Calculated properties

[a mean-field microkinetic model on optB88-vdW//rev-vdW-DF2 (worse than guessing on published processes)] thermal ALD of TiSi on Si-terminated TiSi(210) (axes b < c < a) from Ti(C6H6)2, then SiHCl3, then H2, doses: 10 Pa for 2 s then 100 Pa for 10 s then 100 Pa for 10 s, with 5 s purges (remark: this model missed its lab check; the model has no sink for the precursor's carbon, so any that stays limits growth; some by-products' volatility is assumed; etching; that may be false, as this functional puts deposition too far uphill; the amount may depend on the film's assumed reach; etching may be this functional's error): net Si deposition per ALD cycle at 400 °C = -7.4 atoms/nm², net Ti deposition per ALD cycle at 400 °C = -7.4 atoms/nm²
[a mean-field microkinetic model on optB88-vdW//rev-vdW-DF2 (worse than guessing on published processes)] thermal ALD of TiSi2 from TiF4 with successive SiHCl3 and H2 doses, on the (021) face (a < c < b) of C49-TiSi2 terminated by Si, doses: 10 Pa for 2 s then 100 Pa for 10 s then 100 Pa for 10 s, with 5 s purges (remark: this model missed its lab check; some by-products' volatility is assumed; no growth of TiSi2, with solid TiCl3 favoured; that may be false, as this functional puts deposition too far uphill): net Si deposition per ALD cycle at 100 °C = -0.013 atoms/nm², net Ti deposition per ALD cycle at 100 °C = 0.016 atoms/nm²